{"compound": "CuAu₂BiIn", "space_group": "P3m1", "method": "BEEF-vdW", "theoretical energy gap [eV]": 0.0}
{"compound": "CdCu₂SiS₄", "space_group": "Pmn2₁", "method": "DD-r2SCANH", "theoretical energy gap [eV]": 2.4, "experiment": "band gap = 2.45 eV (orthorhombic)"}
{"compound": "LuO2", "space_group": "P-1", "method": "r2SCAN+SOC", "theoretical energy gap [eV]": 0.0}
{"compound": "MgZn₂CdS₂Se₂", "space_group": "Pm", "method": "r²SCAN", "theoretical energy gap [eV]": 2.0}